Q: What does HSE06 on r2SCAN+rVV10 geometries give for non-polar orthorhombic (Pbcn) HfO2 with Y on 12.5% of the cation sites and Nb on 12.5% of the cation sites (stress-free, one quasi-random Hf24Y4Nb4O64 cell) (remark: not checked against measurements)?
A: The energy relative to the polar orthorhombic Pca2_1 phase is -17.2 meV per formula unit.